Calculated properties

- Al–O bond cleavage in Al(OH)2(H2O)-OAl(OH)2(H2O) (a cluster model of Al2O3) by H2O2 in aqueous solution with the reagent's O–O bond left intact, 3 additional explicit waters, etchant concentration 1 mol/L, via initial coordination of the entering group to the metal: ωB97M-V/C-PCM//B3LYP-D4 (remark: this method missed its lab check; the metal has fewer neighbors than in many solids, so may react far more easily than its film; the metal may hold too few waters; ωB97M-V's barriers on metals are below measured ones; forms with a further bridge, which can be much lower, were left out) Gibbs free energy barrier at 25 °C (largest rise from the reactants or any preceding minimum) 53.3 kJ mol⁻¹, log10 of the per-bond transition state theory rate in s⁻¹ at 25 °C in 1 M etchant 3.4